{"compound": "NaBaZnBi", "space_group": "F-43m", "method": "MACE-MPA-0 (machine-learned potential)", "longitudinal sound speed in the polycrystalline material [km/s]": 2.430, "shear sound speed (polycrystalline) [km/s]": 1.188, "elastic Debye temperature θD [K]": 123.6}
{"compound": "TiTaCr4", "space_group": "F-43m", "method": "SevenNet-0 (machine-learned potential)", "longitudinal sound speed in the polycrystalline material [km/s]": 5.565, "shear sound speed (polycrystalline) [km/s]": 1.975, "elastic Debye temperature θD [K]": 279.2}
{"compound": "hafnium manganese rhodium germanide (HfMnRhGe)", "space_group": "F-43m", "method": "DFT-LDA", "longitudinal sound speed in the polycrystalline material [km/s]": 5.299, "shear sound speed (polycrystalline) [km/s]": 2.695, "elastic Debye temperature θD [K]": 374.3}
{"compound": "manganese chromium boride (MnCrB8)", "space_group": "P2/m", "method": "r2SCAN meta-GGA", "longitudinal sound speed in the polycrystalline material [km/s]": 12.05, "shear sound speed (polycrystalline) [km/s]": 7.835, "elastic Debye temperature θD [K]": 1322}
{"compound": "Mn-Ru-Sn compound MnRu4Sn3", "space_group": "I4/mmm", "method": "DFT (PBEsol)", "longitudinal sound speed in the polycrystalline material [km/s]": 5.465, "shear sound speed (polycrystalline) [km/s]": 2.889, "elastic Debye temperature θD [K]": 386.2}
{"compound": "Ga4P3N", "space_group": "Pm-3m", "method": "GFN1-xTB (tight binding)", "longitudinal sound speed in the polycrystalline material [km/s]": 5.447, "shear sound speed (polycrystalline) [km/s]": 2.956, "elastic Debye temperature θD [K]": 382.3}
{"compound": "iron gallium nitride (Fe6Ga2N)", "space_group": "Fm-3m", "method": "MACE-MPA-0 (machine-learned potential)", "remark": "doubtful: the cell is unstable against strain in DFT", "longitudinal sound speed in the polycrystalline material [km/s]": 5.627, "shear sound speed (polycrystalline) [km/s]": 2.592, "elastic Debye temperature θD [K]": 388.2}
{"compound": "Ga3AlN3P", "space_group": "Ima2", "method": "MACE-MPA-0+D3(BJ) (machine-learned potential)", "longitudinal sound speed in the polycrystalline material [km/s]": 6.304, "shear sound speed (polycrystalline) [km/s]": 3.443, "elastic Debye temperature θD [K]": 484.5}
{"compound": "rubidium palladium hydride (Rb2PdH6)", "space_group": "Fm-3m", "method": "PET-OMat-S+D3(BJ) (machine-learned potential)", "longitudinal sound speed in the polycrystalline material [km/s]": 2.866, "shear sound speed (polycrystalline) [km/s]": 1.523, "elastic Debye temperature θD [K]": 198.8}
{"compound": "Zr-Cr-Mn-Co compound Zr2CrMnCo2", "space_group": "Cmcm", "method": "r2SCAN meta-GGA", "remark": "doubtful: it relaxed to a cell whose proportions differ from the given one's by over 8%", "longitudinal sound speed in the polycrystalline material [km/s]": 5.465, "shear sound speed (polycrystalline) [km/s]": 3.049, "elastic Debye temperature θD [K]": 408.6}
{"compound": "MnB2 (manganese diboride)", "space_group": "P6/mmm", "system": "lattice parameters set to NbB2 values", "experiment": "unstrained MnB2 (P6/mmm): Debye temperature 632 K (calorimetric, low-temperature specific heat)", "method": "DFT (PBEsol)", "longitudinal sound speed in the polycrystalline material [km/s]": 5.091, "shear sound speed (polycrystalline) [km/s]": 3.460, "elastic Debye temperature θD [K]": 538.2}
{"compound": "Mg-Ca compound MgCa", "space_group": "Pm-3m", "method": "DFT (PBEsol)", "longitudinal sound speed in the polycrystalline material [km/s]": 5.152, "shear sound speed (polycrystalline) [km/s]": 2.949, "elastic Debye temperature θD [K]": 312.9}